DFT results

Compound & Symmetry & System & Functional & Remark & Result & measured \\
\hline
CoNi$_2$Si$_6$ & P$\bar{3}$m1, no. 164 & Mn replacing Co (Mn$_\text{Co}$), 1 in 4 & PBE & doubtful & substitution energy 0.81 eV & - \\
silicon carbide(100) surface & C2/m, no. 12 & 10.0 Å film & LDA & - & ionization energy 4.46 eV & SiC (cubic, F-43m): ionisation energy = 7 eV (photoemission threshold) \\
ScTiN$_2$ & P4/mmm, no. 123 & - & SevenNet-0 (machine-learned potential) & - & volume 10.5 Å³/atom & - \\
PbMgSSe(11$\bar{2}$0) surface & R3m, no. 160 & 4.0 Å film & PBEsol & - & mean distance to the nearest neighbour 2.525 Å; distance between the film's outermost nuclei 2.136 Å; shortest distance between two atoms 2.432 Å & - \\
CdZn$_2$Te$_3$(11$\bar{2}$0) surface & P3m1, no. 156 & 6.5 Å film & LDA & - & ionization energy 5.39 eV & - \\
Nb$_4$As$_3$P(010) surface & Cm, no. 8 & 6.8 Å film & PBEsol & - & density of states within about 0.2 eV of the Fermi level 0.529 states/eV per atom & - \\
InGaS$_2$ & - & freestanding sheet & HSE06 & doubtful & ionization energy 6.92 eV & - \\
copper(II) oxide & P4$_2$/mmc, no. 131 & neutral O vacancy defect (Vac$_\text{O}$), 32-atom cell, O-rich & PBEsol & - & defect formation energy 2.07 eV & - \\
V$_2$WTi(110) surface & Fm$\bar{3}$m, no. 225 & 8.7 Å film & PBEsol & - & surface energy 2.57 J/m2 & - \\
LGSe(110) surface & I$\bar{4}$2d, no. 122 & 8.3 Å film & HSE06@PBE & - & electron affinity 3.32 eV & - \\
strontium subnitride(11$\bar{2}$0) surface & R$\bar{3}$m, no. 166 & 9.5 Å film & PBE & - & density of states within about 0.2 eV of the Fermi level 0.373 states/eV per atom & - \\
titanium dihydride & - & (101) slab, about 8 Å thick & LDA & - & density of states within about 0.2 eV of the Fermi level 0.581 states/eV per atom & - \\